cubic Y2O3 (Ia-3, #206), Zn_{Y} center, charge -2, spin 1/2, on the Y site with 6 O at a mean 2.28 Å, about C1 symmetry, nucleus: Y with 6 O at 2.25 to 2.36 Å, 3.15 Å from the atom with the most spin / HSE (remark: this charge is never the stable one; the isotropic part lacks core polarization) / ⁸⁹Y isotropic hyperfine coupling constant: -18.4 MHz / ⁸⁹Y uniaxial hyperfine constant (A∥ − a_iso)/2: -2.30 MHz
AlN, Y_{Al}-Be_{Al} pair, charge 0, spin 1/2, about C1 symmetry, nucleus: Y with 5 N at 2.13 to 2.87 Å, part of the defect, 2.19 Å from the atom with the most spin / DD-PBE0 on HSE06 geometries (remark: the isotropic part lacks core polarization) / ⁸⁹Y isotropic hyperfine coupling constant: -39.8 MHz / ⁸⁹Y uniaxial hyperfine constant (A∥ − a_iso)/2: -12.1 MHz
HfO2 (Pca21), Al on Hf's site next to Y on Hf's site, charge -1, spin 1/2, about C1 symmetry, nucleus: Y with 7 O at 2.13 to 2.56 Å, part of the defect, 2.56 Å from the atom with the most spin / HSE (remark: this charge is never the stable one; the electron may be partly the host's own; the isotropic part lacks core polarization) / ⁸⁹Y isotropic hyperfine coupling constant: -0.41 MHz / ⁸⁹Y uniaxial hyperfine constant (A∥ − a_iso)/2: -1.07 MHz
monoclinic ZrO2 (P21/c, #14), Y_{Zr}-Ti_{Zr} pair, charge 0, spin 1/2, about C1 symmetry, nucleus: Y with 7 O at 2.16 to 2.47 Å, part of the defect, 4.61 Å from the atom with the most spin / PBEsol on HSE06 geometries (remark: a lower, rearranged state exists; the isotropic part lacks core polarization) / ⁸⁹Y isotropic hyperfine coupling constant: -4.32 MHz / ⁸⁹Y uniaxial hyperfine constant (A∥ − a_iso)/2: -1.43 MHz
anatase TiO2 (I41/amd), Y on Ti's site, charge 0, spin 1/2, about C2v symmetry, nucleus: Y with 6 O at 2.12 to 2.33 Å, part of the defect, 2.33 Å from the atom with the most spin / HSE (remark: a lower, rearranged state exists; the isotropic part lacks core polarization) / ⁸⁹Y isotropic hyperfine coupling constant: 4.67 MHz / ⁸⁹Y uniaxial hyperfine constant (A∥ − a_iso)/2: -0.53 MHz
zircon-type ZrSiO4, Y_{Zr} center, charge +1, spin 1, about C1 symmetry, nucleus: Y with 8 O at 2.20 to 2.61 Å, part of the defect, 2.61 Å from the atom with the most spin / DD-PBE0 on HSE06 geometries (remark: the isotropic part lacks core polarization) / ⁸⁹Y isotropic hyperfine coupling constant: 1.32 MHz / ⁸⁹Y uniaxial hyperfine constant (A∥ − a_iso)/2: 0.48 MHz
α-Al2O3 (R-3c, #167), Y_{Al}-Mg_{Al} pair, charge +2, spin 3/2, about C1 symmetry, nucleus: Y with 8 O at 2.07 to 3.00 Å, part of the defect, 3.05 Å from the atom with the most spin / r2SCAN on HSE06 geometries (remark: the isotropic part lacks core polarization) / ⁸⁹Y isotropic hyperfine coupling constant: -7.38 MHz / ⁸⁹Y uniaxial hyperfine constant (A∥ − a_iso)/2: -1.50 MHz
HfZrO4 (Pc), Y on Hf's site next to Y on Zr's site, polar orthorhombic phase, Hf and Zr in alternate (001) planes, charge -1, spin 1/2, about C1 symmetry, nucleus: Y with 7 O at 2.20 to 2.34 Å, part of the defect, 3.9 Å from the atom with the most spin / r2SCAN on HSE06 geometries (remark: this charge is never the stable one; the isotropic part lacks core polarization) / ⁸⁹Y isotropic hyperfine coupling constant: 0.76 MHz / ⁸⁹Y uniaxial hyperfine constant (A∥ − a_iso)/2: -0.04 MHz